- ilmenite CdSnO3, biaxial ε_∥ = -1.2%, (10-10) plane: RS-DDH calculated smallest valence-to-conduction band gap at the same k-point 3.449 eV [experiment: unstrained CdSnO3 (ilmenite, R-3): band gap = 3.07 eV]